compound	case	method	E_vac − E_VBM [eV]
tetragonal SiS₂	(110) surface, film 12.0 angstroms in thickness	GGA-PBE	6.8
argutite (GeO₂)	(110) surface, film 9.5 angstroms in thickness	HSE06@PBE	9.0